| formula | space group | method | result |
|---|---|---|---|
| GeMn3 | Pmmn, No. 59 | r2SCAN | resistivity times mean free path along worst axis 23.6 ×10⁻¹⁶ Ω m²; spin polarisation of current -26 % |
| Ag2BaLi4 | P4_2/mnm, No. 136 | r2SCAN | resistivity times mean free path along worst axis 18.1 ×10⁻¹⁶ Ω m² |
| PtScZnZr | Pmmm, No. 47 | r2SCAN | resistivity times mean free path along worst axis 18.7 ×10⁻¹⁶ Ω m² |
| IrLaSb | Pnma, No. 62 | r2SCAN | resistivity times mean free path along worst axis 42.8 ×10⁻¹⁶ Ω m² |
| NiAgAl2 | P4/mmm | r2SCAN | resistivity times mean free path along worst axis 10.9 ×10⁻¹⁶ Ω m² |
| AgCa3Rh2 | P4/mmm, No. 123 | r2SCAN | resistivity times mean free path along worst axis 23.0 ×10⁻¹⁶ Ω m² |
| Mn3S8Te | R-3m, No. 166 | r²SCAN+rVV10 | resistivity times mean free path along worst axis 83.8 ×10⁻¹⁶ Ω m²; spin polarisation of current 100 % |
| YMg2Au2Ga2 | R-3m | r2SCAN | resistivity times mean free path along worst axis 12.4 ×10⁻¹⁶ Ω m² |
| Cu3La2Ni2 | C2/m, No. 12 | r2SCAN | resistivity times mean free path along worst axis 30.0 ×10⁻¹⁶ Ω m² |
| B2Nb2Ru | Immm, No. 71 | r2SCAN | resistivity times mean free path along worst axis 13.6 ×10⁻¹⁶ Ω m²; spin polarisation of current 4 % |
| As3GeLa2Ni4 | P-4m2, No. 115 | r2SCAN | resistivity times mean free path along worst axis 27.4 ×10⁻¹⁶ Ω m² |
| Al3PdRh2 | P4/mmm, No. 123 | r2SCAN | resistivity times mean free path along worst axis 18.1 ×10⁻¹⁶ Ω m² |
| CaRhSr3 | C222_1, No. 20 | r²SCAN+rVV10 | resistivity times mean free path along worst axis 32.3 ×10⁻¹⁶ Ω m² |
| CoNiSi2Y | I-4m2, No. 119 | r2SCAN | resistivity times mean free path along worst axis 15.5 ×10⁻¹⁶ Ω m²; spin polarisation of current 29 % |
| MoPt3W | C2/m, No. 12 | r2SCAN | resistivity times mean free path along worst axis 21.4 ×10⁻¹⁶ Ω m² |
| ZrAl3-type Pd3In | I4/mmm | r2SCAN | resistivity times mean free path along worst axis 35.4 ×10⁻¹⁶ Ω m² |